DFT results

[hybrid DFT (HSE06)] (010)-oriented ordered Mg0.2Cd0.8Se0.2Te0.8 surface (Cm, No. 8), 9.1 Å thick layer: computed band gap = 2.38 eV
[HISS] ordered Zr0.5Ti0.5SeTe (Pm, No. 6), two-dimensional crystal, 1-layer: computed band gap = 0.00 eV
[hybrid DFT (HSE06)] Ca2LaAu2 (P4/mbm), (100) surface, 11.8 Å film: computed band gap = 0.00 eV
[DFT (LDA)] (11-20)-oriented Sc2SiSe surface (R-3m, No. 166), 11.3 Å thick layer: computed band gap = 0.00 eV
[hybrid DFT (HSE06)] (110)-oriented Rh5NiAl4 surface (P4/mmm, No. 123), 4.2 Å thick layer: computed band gap = 0.00 eV
[hybrid DFT (HSE06)] Ba4SrCaO6 (C2/m, No. 12): computed band gap = 3.44 eV
[hybrid DFT (HSE06)] Ni4Zn (I4/m), (110) surface, 11.8 Å film: computed band gap = 0.00 eV
[HSE06+D3(BJ)] Bi4Sb2SeTe8 (Cm), sheet, 1 layer: computed band gap = 1.20 eV
[HSE03] TiIrCoAl (P4mm, No. 99): computed band gap = 0.00 eV
[hybrid DFT (HSE06)] Ag2WSe4 (I-42m, No. 121): computed band gap = 1.69 eV
[hybrid DFT (HSE06)] Cr2B (I4/mcm), (101) surface, 9.8 Å film: computed band gap = 0.00 eV [lab value: bulk Cr2B (tetragonal, I4/mcm): band gap = 0 eV (metallic, no gap)]
[hybrid DFT (HSE06)] ScPt2In, (110) film, about 9 Å thick, with Ga for the outermost In: computed band gap = 0.00 eV
[HISS] (10-11)-oriented Cu3Si2 surface (R-3m, No. 166), 4.6 Å thick layer: computed band gap = 0.00 eV
[DFT (r2SCAN)] CdZnGe2O6 (C2/c), (001) surface, 5.3 Å film: computed band gap = 1.45 eV
[HISS] La2Se3 (P21/m), (010) surface, 10.6 Å film: computed band gap = 2.36 eV [lab value: bulk La2Se3 (I-43d): band gap = 2.3 eV]
[MS-B86bl] CaLa (P4/nmm, No. 129): computed band gap = 0.00 eV
[HSE12] diindium pentatelluride(II): computed band gap = 1.22 eV
[HISS+SOC] NbWMo (C2/m, No. 12): computed band gap = 0.00 eV
[hybrid DFT (HSE06)] LiVSi2O6 clinopyroxene (C2/c, No. 15): computed band gap = 3.13 eV
[hybrid DFT (HSE06)] Ra2AuO3 (Immm): computed band gap = 0.00 eV
[DFT (r2SCAN)] (100)-oriented In4GeS3 surface (I4/mmm, No. 139), 13.9 Å thick layer: computed band gap = 0.00 eV
[HSE12s] Sr6Cu5AgZn6 (P-6, No. 174): computed band gap = 0.00 eV
[DFT (PBEsol)] YScN2 (I41/amd), (110) surface, 16.6 Å film: computed band gap = 0.34 eV
[hybrid DFT (HSE06)] Ca2Cu2Ga (Immm, No. 71): computed band gap = 0.00 eV
[hybrid DFT (HSE06)] Ba4ZrTa3O12 (R-3m, No. 166): computed band gap = 0.00 eV
[optB88-vdW] SrPdRuGe2 (I-4m2), (100) surface, 6.3 Å film: computed band gap = 0.00 eV
[LAK] Mg2Pb3S4Se (R-3m, No. 166): computed band gap = 1.05 eV
[hybrid DFT (HSE06)] Ag3Cu2 (P4/nmm, No. 129): computed band gap = 0.00 eV
[DFT (r2SCAN)] zinc tin antimonide (I-42d, No. 122): computed band gap = 0.16 eV [lab value: band gap = 0.4 eV (chalcopyrite, 298 K)]
[HSE06+D3] NbV3O10 (Pm, No. 6): computed band gap = 3.01 eV
[hybrid DFT (HSE06)] (010)-oriented VMo2 surface (Cmcm, No. 63), 19.5 Å thick layer: computed band gap = 0.00 eV
[DFT (PBEsol)] ordered In0.6Ga0.4As0.2Sb0.8 (Cm, No. 8): computed band gap = 0.00 eV